First-principles data

At the binary-encounter-Bethe (BEB) theory on Hartree-Fock orbitals with an ωB97M-V threshold level, gaseous BiPh (name: phenylbismuth) (remark: this method missed its lab check) shows a peak total electron-impact ionization cross section of 17.4 Å².
At the r2SCAN+rVV10 level, one triplet O2 molecule in borosilicate glass (BSG) with 4 B atoms per 15 Si atoms (Si₃₀B₈O₇₂ cell) (at one cell's bottleneck, in a ring of 6 Si, 2 B and 8 O atoms, centred 2.21 Å from the nearest atom of the undisturbed glass, closest contact O to O 2.47 Å, at the transition state) (remark: the glass is a bond-switching model; the search can miss sites where the gas takes an electron or reacts) shows a Bader charge of the molecule of -0.05 e, a share of the free molecule's spin that stays on it of 0.98, a bond length in the molecule of 1.224 Å, a largest displacement of an atom of the glass of 0.54 Å and a strain energy of the glass of 0.31 eV.
According to DFT-r2SCAN, a Ga atom (bonded to 5 O; to 4 O without the defect; 3.38 Å from the defect) at an O vacancy (charge +2; the missing O was bonded to 2 Ga and 1 Zn; nearest metals Ga at 1.9 Å, Ga at 2.2 Å, Zn at 2.5 Å, Ga at 3.4 Å and Ga at 3.5 Å) in non-crystalline Ga-Zn oxide of metal composition Ga:Zn = 2:1 (remark: such values missed their lab check; a learned potential made the glass) has a quadrupole coupling C_Q of ⁷¹Ga of 23.2 MHz and a field-gradient asymmetry η of 0.77.
At the DFT-r2SCAN level, diffusion of the pair of substitutional O and a vacancy on N sites along the Σ5 (310)[001] symmetric tilt grain boundary in rock-salt TiN (remark: not checked against measurements) shows a segregation energy from the same defect in bulk TiN (negative if bound) of -1.00 eV.
At the G0W0@ωB97X-D3(BJ)//ωB97X-D3(BJ) level, gaseous MgCpCl (name: chloro(cyclopentadienyl)magnesium) (remark: not checked against measurements) shows a binding energy of occupied level 2 (counted from the highest, with levels of like energy grouped) of 11.1 eV, a binding energy of occupied level 3 (counted from the highest, with levels of like energy grouped) of 12.1 eV, a binding energy of occupied level 4 (counted from the highest, with levels of like energy grouped) of 13.6 eV, a binding energy of occupied level 5 (counted from the highest, with levels of like energy grouped) of 14.1 eV, a binding energy of occupied level 6 (counted from the highest, with levels of like energy grouped) of 14.2 eV and a binding energy of occupied level 7 (counted from the highest, with levels of like energy grouped) of 18.0 eV.
At the DFT-r2SCAN level, interstitial-type O defect near the boundary of non-crystalline HfO₂ on non-crystalline In₂O₃ (1.7 Å into the amorphous HfO2 from interface 2, bonded to 2 In + 1 O at charge +2, bonded to 2 Hf + 1 In at charge -2) (remark: one site in one model; one charge is only metastable; the defect moves or rebonds away from this site; not converged with the cell's size; the same calculation in HSE06 missed its lab check) shows a transition level above valence band of amorphous In2O3 (0/-1) of 1.67 eV.
At the r2SCAN+rVV10 level, a surface W atom (bonded to H and 10 W; level with the adsorbate-free surface's top heavy atom; one of 2 alike) beside the adsorbed product of the step SiH3(NiPr2) → SiH3* + NiPr2* on uncovered (110) face of tungsten (adsorption density 0.88 nm⁻²) (remark: the product may have lower forms) shows a bond length W-H of 2.08 Å, a shortest bond length W-W of 2.65 Å and a longest bond length W-W of 3.13 Å.
According to r2SCAN+rVV10 with HSE06 band edges, N on Se's site in MgZnSe2 (P-4m2) (an ordered alloy, with the pure elements as reservoirs) (remark: not checked against measurements) has a formation energy with Fermi level in mid gap of 2.40 eV and a most stable charge with Fermi level in mid gap of -1 e.
According to PBEsol ΔSCF on r2SCAN+rVV10 geometries, an N atom (bonded to 2 C and Hf) of intact adsorbed HfCp(NMe2)3 on Ge(100)-p(2×2) (clean, buckled dimers) (adsorption density 0.78 nm⁻²) (remark: its lab check passed, but had no case like this; partly dissociated, with a bond stretched by over 18%) has a core-level N 1s binding energy (from the vacuum level of the adsorbate-free surface, calibrated to one measured line) of 403.11 eV.
At the rev-vdW-DF2 with HSE06 band edges level, interstitial nitrogen (Nᵢ) in ordered In₀.₅Al₀.₅P (P4̄m2) (Δμi = 0 for all elements, relative to the elemental phases) (remark: a lower state may be missing; not checked against measurements) shows a formation energy with Fermi level in mid gap of 1.53 eV and a most stable charge with Fermi level in mid gap of -1 e.
According to r2SCAN+rVV10 on r2SCAN geometries, cleavage through a sheet of Pt on Ta sites in the (10-10) plane of TaN (P-6m2) (WC-type structure, 2.95 Pt per nm² or 1 per 4 primitive cells of the plane, neutral cell, cut between atomic planes 1.70 Å apart, with N outermost on one side and Ta on the other) (remark: not checked against measurements; r2SCAN probably overstates the clean faces' magnetism; the clean faces are a reconstruction, which may need heat to form) has a change in the relaxed work of separation per Pt atom (its segregation energy from the crystal to the new surface, negative if it embrittles) of -1.74 eV, a relative change in the relaxed work of separation (from the pure crystal's) of -16.7 % and a relaxed work of separation (both faces together) of 4.11 J/m².
According to PBEsol on r2SCAN geometries, vacancy-assisted vanadium migration in molybdenum monocarbide (P6̄m2) (substitutional on the Mo site, paired with V_Mo) (remark: not checked against measurements) has a solute-vacancy binding energy (positive if they attract) of 0.10 eV.
At the r2SCAN+rVV10 level, the reaction Al-N + H2 → Al-H + H-N of one molecule with one Al-N bond in amorphous-phase Al₃O₃N (at one 1.92 Å bond picked for a low transition state, with the attacked Al bonded to 1 O and 3 N, and the leaving N to 4 Al at angles of 101°, 106° and 133° to the bond, before the molecule comes) (remark: a learned potential made the glass) shows a Bader charge of the attacked Al of 2.42 e and a Bader charge of the leaving N of -2.39 e.
According to DFT-r2SCAN, B trapped at a vacancy of Si in Mo3Si (Pm-3n) (B next to 12 Mo, including the vacancy's formation, B taken from α-rhombohedral B, removed Si referred to the pure element) (remark: not checked against measurements) has a solution energy (without zero-point energy) of 1.90 eV.
According to DFT-r2SCAN, (111) cleavage with S replacing Cu atoms at the fracture plane in copper (Fm3̄m) (S in the uncleaved crystal, S areal density 6.03 nm⁻², i.e. 1 per 3 primitive 2D cells, uncharged cell, interlayer spacing 2.06 Å at the cut) has a Bader charge of S of -0.70 e, a shortest S-Cu distance of 2.527 Å and an expansion normal to the sheet of 0.13 Å.
At the harmonic transition-state theory on r2SCAN+rVV10//rev-vdW-DF2 level, the reaction Ni(iPr-dad)* → Ni* + iPr-dad* on Ni/Si-terminated NiSi(010) (axes b < a < c) (iPr-dad: 1,4-diisopropyl-1,4-diazabutadiene) (remark: the same calculation in rev-vdW-DF2 missed its lab check on barriers; the surface itself rearranges) shows a log10 of the forward rate constant in s⁻¹ (200 °C) of 6.8, a log10 of the forward rate constant in s⁻¹ (300 °C) of 7.8 and a log10 of the forward rate constant in s⁻¹ (400 °C) of 8.5.
According to DFT-r2SCAN, a Zn atom (bonded to 5 O; to 3 O without the defect; 2.44 Å from the defect) at interstitial H (charge -1; as a hydroxyl; nearest metals Zn at 2.4 Å, Zn at 2.7 Å, In at 2.7 Å, In at 2.9 Å and In at 2.9 Å) in non-crystalline In–Ga–Zn oxide with [In]:[Ga]:[Zn] = 3:1:1 (remark: such values missed their lab check; a learned potential made the glass; metals trap two of the electrons, and in HSE06 such forms are almost never as stable as charge +1; includes a lasting rearrangement of the glass) has a quadrupole coupling C_Q of ⁶⁷Zn of -17.6 MHz and a field-gradient asymmetry η of 0.70.
At the r2SCAN+rVV10 level, polar orthorhombic (Pca21) Hf0.5Zr0.5O2 (clamped to the polar phase's (011) plane at +2% biaxial strain, in its own lowest orientation, one quasi-random Hf16Zr16O64 cell) shows an effective coordination number of Hf of 6.6, a mean bond length of Hf of 2.142 Å, an effective coordination number of Zr of 6.6, a mean bond length of Zr of 2.154 Å, an effective coordination number of O of 3.4 and a mean bond length of O of 2.148 Å.
At the harmonic transition-state theory on r2SCAN+rVV10//rev-vdW-DF2 level, the reaction SiH₃N(CH₃)₂* → SiH₂N(CH₃)₂* + H* on Si-terminated tetragonal MoSi₂(112) precovered with 8.1 CO per nm² (slab area 1.24 × 10⁻¹⁴ cm² per cell) (remark: the same calculation in rev-vdW-DF2 missed its lab check on clean surfaces' barriers; the layer has a lower arrangement that the search missed; the surface itself rearranges; counts from the reactant's rearranged layer; the top may be too high, as its layer is in a higher form than the reactant's; may include a further rebuilding of the surface; only an estimate, as no saddle converged; may be too fast, as any rise to the separated fragments isn't counted) shows a log10 of the reaction probability per collision from the gas (300 °C, if the layer doesn't block it) of -10.1.
At the optB86b-vdW on r2SCAN geometries level, a silver-on-silicon substitution (AgSi) in ruthenium monosilicide (Pm3̄m) (remark: not checked against measurements; may not be converged with the cell's size) shows a solution energy (against bulk Ag and bulk Si) of 2.13 eV.
According to r2SCAN with semicore states, an O atom (bonded to 4 In at 2.08 to 2.25 Å) in non-crystalline In-Zn oxide of metal composition In:Zn = 2:1 (sample 8, generated by quenching, no defect introduced) (remark: such values missed their lab check; a learned potential made the glass) has a quadrupole coupling C_Q of ¹⁷O of -1.71 MHz.
At the PBE0-D3(BJ)/SMD//B3LYP-D4 level, the aqueous cleavage of the Si-O bond of SiF3-OAl(OH)2(H2O) (a cluster model of a silicate of Al) by water (3 further explicit waters, in pure water, associative path) (remark: this method missed its lab check; includes the metal's uptake of water; the metal may hold too few waters; forms with a further bridge, which can be much lower, were left out) shows a Gibbs energy of the reactant complex relative to the separated reactants (25 °C) of -24.7 kJ/mol, a Gibbs energy of the first transition state relative to the separated reactants (Si-O forms and H transfer, 25 °C) of 14.6 kJ/mol, a Gibbs energy of the first intermediate relative to the separated reactants (adduct, 25 °C) of -9.3 kJ/mol, a Gibbs energy of the second transition state relative to the separated reactants (H transfer, 25 °C) of 10.0 kJ/mol, a Gibbs energy of the second intermediate relative to the separated reactants (adduct, 25 °C) of 3.7 kJ/mol and a Gibbs energy of the third transition state relative to the separated reactants (Si-O breaks, 25 °C) of 20.4 kJ/mol.
At the RPBE//rev-vdW-DF2 level, the reaction Ti(N(CH3)2)3(Cp)* → Ti(cyclo[CCHCHCHCH])(N(CH3)2)3* + H* on Si-terminated C54-TiSi2(111) precovered with 17.6 Ti per nm² (1.82 nm² cell) (remark: the program warned about an electronic state; an adsorbed state may be short-lived) shows an activation barrier from the adsorbed reactant of 0.13 eV.
According to r2SCAN molecular dynamics, the recoil ejection of AlCl from the surface of surface obtained by adding 4.4 Cl atoms per nm² to bare Al(110) (kick along the outward normal to the group fragment of 1 Al and 1 Cl as a whole with ligands that it shared with its neighbours, which has 7 Al-Al, 1 Al-Cl and 1 Cl-Al bonds to the surface and whose Al lies 2.12 Å below the highest atom, 0.90 nm² cell at 0 K, one trajectory after a recoil of 3.208 eV) has a rise of the fragment of 1 Al and 1 Cl (at 17.05 fs) of 0.51 Å, a rise of the fragment of 1 Al and 1 Cl (at 40.2 fs) of 1.06 Å, a rise of the fragment of 1 Al and 1 Cl (at 64.8 fs) of 1.56 Å, a rise of the fragment of 1 Al and 1 Cl (at 89.43 fs) of 2.04 Å, a rise of the fragment of 1 Al and 1 Cl (at 116.7 fs) of 2.53 Å and a rise of the fragment of 1 Al and 1 Cl (at 147.87 fs) of 3.02 Å.
According to transition-state theory on rev-vdW-DF2//r2SCAN+rVV10, the reaction Si4H10(g) → Si2H5* + Si2H5* (dissociative adsorption) at the two atoms of one dimer (bare Si and bare Si) on otherwise H-covered Si(001) with a (2×1) reconstruction (slab model with a 2.36 nm² lateral cell) (remark: r2SCAN+rVV10 missed its lab check on barriers; a lower path may exist) has a log10 of the rate of crossing the barrier in s⁻¹ (from the gas at 1 Torr, per free site, 400 °C) of 1.1, a log10 of the rate of crossing the barrier in s⁻¹ (from the gas at 1 Torr, per free site, 600 °C) of 0.9, a log10 of the rate of crossing the barrier in s⁻¹ (from the gas at 1 Torr, per free site, 800 °C) of 0.9, a log10 of the rate of crossing the barrier in s⁻¹ (from the gas at 1 Torr, per free site, 1000 °C) of 0.8, a log10 of the rate constant of crossing the barrier in s⁻¹ (from the adsorbed state, 400 °C) of 9.2 and a log10 of the rate constant of crossing the barrier in s⁻¹ (from the adsorbed state, 600 °C) of 10.1.
At the DFT-r2SCAN level, an O atom (bonded to 2 In and 1 Zn; 3.38 Å from the defect) at interstitial H (charge -1; as a hydroxyl; nearest metals Ga at 2.6 Å, In at 2.7 Å, In at 2.7 Å, Zn at 2.8 Å and Zn at 2.8 Å) in non-crystalline In–Ga–Zn oxide with [In]:[Ga]:[Zn] = 3:1:2 (remark: such values missed their lab check; a learned potential made the glass; metals trap two of the electrons, and in HSE06 such forms are almost never as stable as charge +1; includes a lasting rearrangement of the glass) shows a quadrupole coupling C_Q of ¹⁷O of 4.85 MHz and a field-gradient asymmetry η of 0.52.
At the DFT-r2SCAN level, a Zn atom (bonded to 5 O; 3.86 Å from the defect) at an O vacancy (charge 0; the missing O was bonded to 3 In and 1 Zn; nearest metals Zn at 1.6 Å, In at 2.1 Å, In at 2.3 Å, In at 2.8 Å and In at 2.9 Å) in amorphous In-Ga-Zn oxide (In:Ga:Zn = 5:1:6) (remark: not checked against measurements; a learned potential made the glass; with the core hole its sign may differ) shows an initial-state Zn 1s binding-energy shift (relative to its element's mean in the defect-free film) of 0.12 eV and an initial-state Zn 1s binding-energy shift (relative to the same atom without the defect) of -0.01 eV.
At the DFT-r2SCAN level, B on As's site in zinc-blende AlAs (F-43m) (neutral, 2 unpaired electrons) (remark: rough, as its electronic state depends on the k-points; sensitive to a small gap between the defect's levels) shows a stretching force constant between B and Al (the nearest Al) of 8.0 eV/Å² and a stretching force constant between B and Al (the 2nd to 4th nearest Al) of 3.2 eV/Å².
At the HSE06 ΔSCF on r2SCAN geometries level, interstitial hydrogen (Hᵢ) in sphalerite-type cadmium(II) telluride (charge +1, atom: Cd with 3 Te at 2.77 Å, 2.4 Å from the defect) (remark: such values missed their lab check, which had only other elements) shows a core-level Cd 3d binding-energy shift (relative to the perfect crystal) of 0.74 eV.
According to B3LYP-D4/C-PCM, the intermediate in the aqueous cleavage of the Ge-O bond of Ge(OH)3-OSiH3 (a cluster model of SiGe's oxide) by HF2⁻ (no further explicit waters, etchant at 1 mol/L, associative path; at this point: adduct) has a Ge-O distance (bond to the leaving group) of 1.798 Å, a Ge-F distance (new bond) of 1.891 Å and an angle between the new bond and the bond to the leaving group of 90 degrees.
At the HSE06-D3(BJ)//r2SCAN+rVV10 level, the reaction Hf* + 4 F* → Hf vacancy + HfF4(g) at a top Hf atom (originally bonded to 6 F; already out on the surface, 6.3 Å from its lattice site) on fluorinated monoclinic HfO2(-111), with 18.3 F per nm² (in a rebuilt form of the surface, 1.31 nm² cell) (remark: not checked against measurements; the surface has many rebuilt forms, and lower ones may exist; the surface is metastable, as it has a lower form) shows a desorption energy of the etch product of 2.46 eV.
According to DD-PBE0 on r2SCAN geometries, an extra Co atom in amorphous LaAlO3 (charge -1, Fermi level at mid-gap, mean over cells' lowest sites) (remark: not checked against measurements; a learned potential made the glass; an electronic state is unsure) has a solution energy (against a free Co atom) of 1.47 eV.